DFT results

[PBE] rhombohedral Li2TaNbO6 (lithium tantalum niobium oxide) (#148), +1.5% shear strain between [11-20] and [1-100] (remark: doubtful): electron effective mass m* = 0.63 m_0
[LAK] Ca6P3Br2Cl (P31m): electron effective mass m* = 0.82 m_0